When the (110) surface of MgNbPt2 [P4/mmm] (4.0 Å film) is calculated with PET-OMat-S (machine-learned potential), the γ_surf is 1.79 J/m2.
We ran DFT-r2SCAN on the rhombohedral Ta5Ni8(10-11) surface [No. 166] (8.1 Å film) and found that its γ_surf is 2.71 J/m2.
We ran HISS on the tetragonal KGaPo2(101) surface [No. 140] (8.2 Å film) (remark: doubtful: it includes the strain energy of another functional's geometry) and found that its γ_surf is 0.26 J/m2.
When the (110) surface of CdSiN2 [I-42d] (13.5 Å film) is calculated with DFT-PBEsol, the γ_surf is 1.95 J/m2.
When the monoclinic Zn2ZrF8(001) surface [No. 12] (8.5 Å film) is calculated with WC (remark: doubtful: it includes the strain energy of another functional's geometry), the γ_surf is 0.19 J/m2.
We ran MACE-MPA-0 (machine-learned potential) on the orthorhombic BaCu2HfSe4(100) surface [No. 23] (12.6 Å film) and found that its γ_surf is 0.32 J/m2.
When the rhombohedral In3Se(10-10) surface [No. 166] (5.7 Å film) is calculated with HISS (remark: doubtful: it includes the strain energy of another functional's geometry), the γ_surf is 0.38 J/m2.
When the rhombohedral Mg4Au3In(10-10) surface [No. 166] (6.8 Å film) is calculated with DFT-HSE06 (remark: doubtful: it includes the strain energy of another functional's geometry), the γ_surf is 0.83 J/m2.
We ran DFT-HSE06 on the rhombohedral Mo2GaC(11-20) surface [No. 160] (9.0 Å film) (remark: doubtful: it includes the strain energy of another functional's geometry) and found that its γ_surf is 2.48 J/m2.
We ran optB88-vdW on the orthorhombic MnAu2Sn6(001) surface [No. 71] (21.4 Å film) (remark: doubtful: it includes the strain energy of another functional's geometry) and found that its γ_surf is 0.58 J/m2.
When the orthorhombic LaIrIn4(001) surface [No. 51] (7.4 Å film) is calculated with PET-OMAD-S (machine-learned potential), the γ_surf is 0.80 J/m2.
We ran SG4 on the orthorhombic V5Ru6Zn(010) surface [No. 65] (6.3 Å film) (remark: doubtful: it includes the strain energy of another functional's geometry) and found that its γ_surf is 3.14 J/m2.